Simulation summary

Q: What does HSE06 give for Li₄CuNBr₂ [Immm] (remark: doubtful)?
A: The reciprocal of the direction-averaged inverse hole effective mass is 1.191 m0.

Task: estimate the HSE06 result for the (100) surface of ZnInNO [Pca21] (11.7 Å film).
Answer: E_vac − E_VBM 5.94 eV

Task: estimate the PBEsol+DMFT result for η-Fe₅Si₃.
Answer: long-time d-shell moment in the paramagnet (maximum over sites) 1.057 μB and max. instantaneous d moment 1.988 μB

Task: estimate the rev-vdW-DF2 result for Rh substituting for Ti in Ti3Al [P63/mmc] (1 in 18) (remark: doubtful: it includes the strain energy of another functional's geometry).
Answer: energy of substitution -0.58 eV

Q: What does r²SCAN+rVV10 give for a neutral Va_Cr center in NbCr₂Se₆ [C2/m] (27-atom simulation cell)?
A: The average outward relaxation of the first-neighbor shell around the defect is -0.197 angstrom and the maximum host-atom displacement is 1.579 angstrom.

Task: estimate the PBEsol result for a Sn_Ga center in GaAl₂AsSb₂ [I4̄m2] (1 out of 5).
Answer: calculated maximum gap around the Fermi energy 0.286 eV and calculated E_gap (HOMO-LUMO) 0.000 eV

Task: estimate the r2SCAN result for a Ni_Rh center (7-fold site) in Nb₄Rh₅As₅ [C2] (1 out of 10).
Answer: a-axis lattice constant 13.13 angstrom, lattice constant b 5.938 angstrom, c-axis length 9.266 angstrom, average distance from the impurity site to the 7 nearest atoms 2.467 angstrom and relative change in mean atomic volume -1.180 %

Task: estimate the PBEsol result for MgTe [Fm-3m].
Answer: median of the energy distribution of optical transitions 4.205 eV